With GFN1-xTB (tight binding), we obtain for Ge3C [P-4m2, tetragonal] ((110) in-plane biaxial strain of -2.4%) a volume of 17.6 Å³ per atom.